adsorbate-free Si(100) with buckled Si-Si dimers in a p(2×2) arrangement, surface Si atom (bonded to 3 Si, and to C of the adsorbate; 0.5 Å below the adsorbate-free surface's top heavy atom) beside reacted CF3COOH (split into C2F3O2 (on Si) and H (on Si)), coverage 0.85 per nm² by PBEsol ΔSCF on r²SCAN+rVV10 geometries (remark: other products may be lower) => Si 2p3/2 XPS binding energy referred to the vacuum level of the surface before adsorption and calibrated to a single measured peak 104.24 eV, Si 2p3/2 relative binding energy (substrate line set to zero) -0.10 eV
bare α-quartz SiO2(0001), closed by siloxane bridges, surface Si atom (bonded to 4 O; 0.6 Å below the surface's top heavy atom; one of 14 alike) by r²SCAN ΔSCF on r²SCAN+rVV10 geometries (remark: its lab check passed, but had no case like this) => vacuum-referenced Si 2p3/2 core-level binding energy calibrated against one experimental peak 108.89 eV, Si 2p3/2 relative binding energy (substrate line set to zero) -0.09 eV, ΔBE_initial(Si 2p3/2) vs. substrate peak -0.24 eV, relaxation contribution to the Si 2p3/2 chemical shift with respect to the substrate peak 0.15 eV